When the Au₈Al (101) surface (No. 139) (7.2 Å film) is calculated with SevenNet-l3i5 (machine-learned potential), the surface energy is 0.8 J m⁻².
When the (10-10) surface of Nb2Co3Al (P63/mmc) (8.4 Å film) is calculated with MACE-MPA-0 (machine-learned potential), the surface energy is 2.5 J m⁻².
We ran r2SCAN+SOC on the HfZrBi (100) surface (No. 62) (11.2 Å film) (remark: doubtful: it includes the strain energy of another functional's geometry) and found that its surface energy is 1.7 J m⁻².
We ran PET-OMat-S (machine-learned potential) on the ScGe₂ (100) surface (No. 63) (5.8 Å film) and found that its surface energy is 1.3 J m⁻².
We ran DFT (PBEsol) on the La₃AuGa₂ (110) surface (No. 123) (7.9 Å film) and found that its surface energy is 0.9 J m⁻².
We ran DFT (PBEsol) on the K₃BAs₂ (110) surface (No. 15) (19.0 Å film) and found that its surface energy is 0.2 J m⁻².
We ran PET-OMat-S (machine-learned potential) on the CaAuGa (100) surface (No. 44) (9.0 Å film) and found that its surface energy is 0.8 J m⁻².
We ran DFT (PBEsol) on the Hf₂InC (11-20) surface (No. 160) (4.9 Å film) and found that its surface energy is 2.3 J m⁻².
We ran DFT (PBEsol) on the InAl₃Sb₄ (11-20) surface (No. 160) (4.4 Å film) and found that its surface energy is 0.5 J m⁻².
We ran EAM (force field) on the WCo₂Ni (100) surface (No. 139) (5.4 Å film) and found that its surface energy is 2.1 J m⁻².
When the ZrRh₃Ge₂ (10-10) surface (No. 194) (7.3 Å film) is calculated with MACE-MPA-0 (machine-learned potential), the surface energy is 1.7 J m⁻².
When the InGa₄P₅ (11-20) surface (No. 160) (7.8 Å film) is calculated with DFT-LDA (remark: doubtful: it includes the strain energy of another functional's geometry), the surface energy is 0.9 J m⁻².